Calculated properties

When an O atom (bonded to 1 In, 1 Ga and 1 Zn; 3.40 Å from the defect) at an O vacancy (charge 0; the missing O was bonded to 1 In, 1 Ga and 2 Zn; nearest metals In at 1.7 Å, Zn at 1.9 Å, Zn at 2.1 Å, Ga at 2.6 Å and In at 3.3 Å) in amorphous InGaZnO4 is calculated with LAK on r²SCAN geometries (remark: such values missed their lab check; a learned potential made the glass; the sign means little, as η is near 1), the quadrupole coupling C_Q of ¹⁷O is 3.54 MHz.